Computed values

LAK on r2SCAN geometries gives a Ga atom (with a share of the trapped electrons; neighbours O at 1.89, 1.90 and 1.95 Å; nearest metal Zn at 2.42 Å; 1.75 Å from the defect) at an O vacancy (charge 0; the missing O was bonded to 1 In, 1 Ga and 1 Zn; nearest metals Zn at 1.7 Å, Ga at 1.7 Å, In at 2.5 Å, Ga at 2.6 Å and In at 2.9 Å) in InGaZnO₄ in the amorphous phase (remark: such values missed their lab check; a learned potential made the glass; includes a lasting rearrangement of the glass; the sign means little, as η is near 1) a ⁷¹Ga quadrupole coupling C_Q (eQV_zz/h) of -17.7 MHz and an electric-field-gradient (EFG) asymmetry η of 0.96.